Computed values

| Compound | Case | Method | Remark | Result |
|---|---|---|---|---|
| five-coordinate site of GaF₃(01-12) | ligand transfer F* + Al(C2H5)3 → C2H5* + AlF(C2H5)2, which hands C2H5 to a top Ga atom (originally bonded to 5 F), periodic surface cell, 2.01 nm² in area | r²SCAN+rVV10 | not checked against measurements | energy of the most strongly bound state found (relative to the separated reactants) -3.46 eV; reaction energy (from the most strongly bound state found to the separated products) 2.83 eV |
| CH3CH2I adsorbed on Mo(110) precovered with 1.1 PhMe per nm² | slab area 1.75 × 10⁻¹⁴ cm² per cell | rev-vdW-DF2 | this method missed its lab check on clean surfaces; the clean surface's cell may differ in width | change in adsorption energy from the clean surface (positive if weaker) 0.10 eV |
| t-phase (P42/nmc) HfO₂ with Sr dopants on 3.12% of cation sites and both compensating (1.56%) and uncompensated (1.56%) vacancies on the O sublattice | stress-free, Hf₃₁SrO₆₂ SQS supercell, one configuration | r²SCAN+rVV10 | not checked against measurements; the tetragonal cell is distorted, and is tetragonal only on average | mean optical permittivity 4.84 |
| hydroxylated m-HfO₂(-111) slab with 2.3 singly coordinated and 2.3 bridge-bonded OH groups per nm² of surface | F atom (bonded to Hf of the surface) of reacted SF4 (split into F3S (on O) and F (on Hf)), coverage = 0.76/nm2 | r²SCAN ΔSCF on r²SCAN+rVV10 geometries | not checked against measurements; other products may be lower | core-level F 1s binding-energy shift (relative to F bonded to S in gaseous SF4, a mean over 4 such atoms) -5.11 eV; initial-state part of the F 1s shift (relative to F bonded to S in gaseous SF4, a mean over 4 such atoms) -3.20 eV; final-state (screening) part of the F 1s shift (relative to F bonded to S in gaseous SF4, a mean over 4 such atoms) -1.91 eV |